DFT results

We ran HSE06@PBE on Zn$_{3}$S$_{2}$Se (space group P3m1) (under biaxial strain of +2% in the (0001) plane) and found that its theoretical direct gap E$_{g}$,dir is 2.565 eV.
When cubic potassium hexabromoplatinate(IV) (space group Fm-3m) is calculated with TASK, the theoretical direct gap E$_{g}$,dir is 1.722 eV.
When a sheet of Zn$_{2}$PBr (uniaxial strain of +1.5% parallel to the shortest primitive vector) is calculated with PBEsol+D3, the theoretical direct gap E$_{g}$,dir is 0.493 eV.
When InAlN2 (space group P3m1) (-1% biaxial strain in the (0001) plane) is calculated with DFT-PBE, the theoretical direct gap E$_{g}$,dir is 0.217 eV. In the lab, Al0.5In0.5N (alloy, wurtzite, P63mc) shows an optical gap of 2.56 eV (film, sputtered on sapphire, degenerate n-type 10^20-10^21 cm-3, Burstein-Moss shifted).